DFT results

InGaIrO6 (space group #163) was studied in r²SCAN, where its number of 5s electrons per indium atom in filled states equals 0.5, its centroid of the occupied In 5s PDOS (E_VBM = 0) equals -5.80 eV, its number of 5p electrons per indium atom in filled states equals 0.7, its centroid of the occupied In 5p PDOS (E_VBM = 0) equals -4.24 eV, its number of 4s electrons per gallium atom in filled states equals 0.5 and its centroid of the occupied Ga 4s PDOS (E_VBM = 0) equals -6.07 eV.
Within r²SCAN+U, Fe6O7F5 (space group #5) is found to have a density of states effective mass for electrons of 2.5 m_0, a CB effective density of states at 300 K of 1e+20 cm⁻³, a spacing of the two lowest conduction bands in the spin channel of the CBM of 1.40 eV, a separation between Ec↑ and Ec↓ of 1.21 eV, an effective mass (holes) of 1.6 m_0 and a hole DOS effective mass of 1.8 m_0.
Within r²SCAN, Sr5Ca4 (space group #139) is found to have a free-carrier plasma frequency of 3.05 eV, an RMS Fermi velocity of 4.24 ×10⁵ m/s, a bulk resistivity × electron mean free path of 24.7 ×10⁻¹⁶ Ω m², a minimum plasma frequency of 3.00 eV, a highest plasma frequency ωp in any direction of 3.15 eV and a resistivity × MFP along the best axis of 23.5 ×10⁻¹⁶ Ω m².
Within r²SCAN, Sr2BiVO6 (space group #36) is found to have a V–O nearest-neighbor distance of 1.71 Å, a Bi–O nearest-neighbor distance of 2.21 Å and a Sr–O nearest-neighbor distance of 2.47 Å.